SOGGA11 predicts that Te substituting for P in In4N2PAs in P3m1 (1 in 4) has a density of states N(E) averaged over approximately EF ± 0.4 eV of 0.106 states/eV per atom.